Zr3Se2S4 (space group No. 2) (biaxially strained by -0.5% in the (001) plane) was studied in TASK, where its m_h* (harmonic average over directions) equals 0.805 m0.

ordered In0.125Ga0.875Se0.875S0.125 (space group No. 156) (under +1.5% shear between [1-100] and [0001]) was studied in DFT-LDA, where its m_h* (harmonic average over directions) equals 0.244 m0.

Within vdW-DF-cx, Al2BiLaO6 (space group No. 132) is found to have a m_h* (harmonic average over directions) of 1.176 m0 and a total energy with respect to the I-42m-ordered phase of 2.191 meV per atom.

Within BLYP, ordered Sr0.5Ca0.5Cd2P2 (space group No. 12) is found to have a m_h* (harmonic average over directions) of 0.174 m0.

ordered SnS1.25Se0.75 (space group No. 8) (+0.8% uniaxial strain parallel to [100]) was studied in DFT (PBEsol) (remark: doubtful), where its m_h* (harmonic average over directions) equals 0.557 m0.

Within r2SCAN+rVV10, ScSbSe2Te (space group No. 160) is found to have a m_h* (harmonic average over directions) of 0.174 m0.

Cu3K3As2 (space group No. 166) (biaxially strained by -3% in the (0001) plane) was studied in GLLB-SC (remark: doubtful), where its m_h* (harmonic average over directions) equals 1.131 m0.

Within DFT-LDA, VTaS5 (space group No. 11) is found to have a m_h* (harmonic average over directions) of 1.061 m0.